First-principles data

With DFT-r2SCAN, we obtain for IrNiCu2Al4 (Pmmm) a volumetric mass density of 7.882 g cm⁻³, an average nearest-neighbour interatomic distance of 2.533 Å, a lattice constant a of 2.933 Å, a b lattice parameter of 5.876 Å, a lattice constant c of 5.941 Å and a mean Ir-site bond distance (CN = 14) of 2.729 Å.
With DFT (LDA), we obtain for Ti2Ni (I4/mmm) (+2.4% biaxial strain in the (001) plane, other dimensions held) (remark: without LO-TO splitting) an ω_max(Γ) of 313 cm^-1.
With GW (G0W0@HSE06), we obtain for InPS3Se (P1) (-1.5% uniaxial strain along [001]) a computed E_g (direct) of 3.934 eV.
With MACE-MPA-0 (machine-learned potential), we obtain for BaSr5Zr6O18 (P-6m2) a highest Γ-point phonon frequency of the simulation cell of 837.6 cm^-1.